Simulation summary

formula & system & method & remark & result \\
\hline
[VF(H$_2$O)$_5$]⁺ cation in water & octahedral structure, 2S + 1 = 4 & ωB97M-V/SMD//B3LYP-D4 with no outer waters & - & partial charge on V from IAO population analysis 1.16 e; IAO partial charge on coordinated F -0.78 e; average H2O ligand charge (IAO) 0.12 e; max q$_{IAO}$(H) 0.432 e; V spin population 2.93 \\
clean anatase TiO$_2$(101) & F atom (in C5HF6O2; bonded to C; one of 6 alike) of reacted hexafluoroacetylacetone (enol) (split into C5HF6O2 (on Ti) and H (on O)), adsorbate coverage of 0.86 per nm² & PBEsol ΔSCF on r²SCAN+rVV10 geometries & not checked against measurements; other products may be lower & F 1s core-level shift vs. C-bonded F lying 1.35 Å from its non-hydrogen neighbour in gaseous Hhfac -1.03 eV \\
lanthanum-doped wurtzite Al$_{0.67}$Sc$_{0.33}$N (4.17% of cation sites) & zero external stress, random alloy modelled by one Al$_{30}$Sc$_{16}$La$_2$N$_{48}$ SQS & r²SCAN+rVV10 & - & longitudinal sound velocity v$_{33}$^D 8.39 km/s \\
monoclinic gallium(III) oxide & complex of N incorporated on the O sublattice and a Ga self-interstitial (N$_{O}$–Ga$_{i}$), charge 0, on the O site with 3 Ga at 1.84 to 1.94 Å, atom: N with 4 Ga at 1.88 to 1.98 Å, part of the defect & PBEsol ΔSCF on r²SCAN geometries & such values missed their lab check & N 1s XPS chemical shift vs. N on the O site (q = -1) 1.10 eV \\